First-principles data

| compound | system | theory | remark | result |
|---|---|---|---|---|
| unsupported (101) nanosheet comprising 8 cationic layers of orthorhombic Pca21-Hf₀.₅Zr₀.₅O₂ | P along c, Hf and Zr ordered on alternate planes, adsorption of 1 × (Cl⁻ on the positive side, H⁺ on the negative side) per 37 Å² | r²SCAN+rVV10 | not checked against measurements | cation interlayer distance d_1,2, counted from the positive polar face 1.633 Å; cation interlayer distance d_2,3, counted from the positive polar face 1.885 Å; cation interlayer distance d_3,4, counted from the positive polar face 1.758 Å; cation interlayer distance d_4,5, counted from the positive polar face 1.863 Å; cation interlayer distance d_5,6, counted from the positive polar face 1.776 Å; cation interlayer distance d_6,7, counted from the positive polar face 1.909 Å |
| isolated slab with 8 metal-atom layers built from bulk P42/nmc HfO₂ in the (100) orientation | indexing cell: 3.6 × 3.6 × 5.2 Å, in-plane lattice: relaxed, reference area: as cut, surfaces: bare | r²SCAN+rVV10 | not checked against measurements; the film left that phase as it relaxed, and what it became depends on the search | interlayer separation Δz between cation planes 1 and 2 (plane 1 at the surface, two-face average) 1.092 Å; interlayer separation Δz between cation planes 2 and 3 (plane 1 at the surface, two-face average) 2.595 Å; interlayer separation Δz between cation planes 3 and 4 (plane 1 at the surface, two-face average) 1.215 Å; interlayer separation Δz between cation planes 4 and 5 (plane 1 at the surface, two-face average) 2.528 Å |
| vacuum-separated ZrO₂ (001) slab containing 8 cation planes and constructed from the antipolar orthorhombic structure (space group Pbca) | indexing cell: 10.1 × 5.3 × 5.1 Å, adsorbates: none | r²SCAN+rVV10 | not checked against measurements | interlayer separation Δz between cation planes 1 and 2 (plane 1 at the surface, two-face average) 2.504 Å; interlayer separation Δz between cation planes 2 and 3 (plane 1 at the surface, two-face average) 2.543 Å; interlayer separation Δz between cation planes 3 and 4 (plane 1 at the surface, two-face average) 2.540 Å; interlayer separation Δz between cation planes 4 and 5 (plane 1 at the surface, two-face average) 2.540 Å |